Computed values

According to r2SCAN ΔSCF on r2SCAN+rVV10 geometries, an N atom (in NH3, which has no bond to the surface; bonded to 3 H; accepting an H bond from N, donating an H bond to N) of reacted NH2 (turned into NH3 (with H from the slab, with no bond to the surface)) on (111) surface of TiN with a full NH overlayer where the next nitrogen layer would lie (1.08 nm⁻² coverage) (remark: not checked against measurements; an idealized termination; other products may be lower) has an initial-state part of the N 1s shift (relative to N bonded to 3 H in gaseous NH3, after adding the adsorbate-free surface's work function) of -0.81 eV.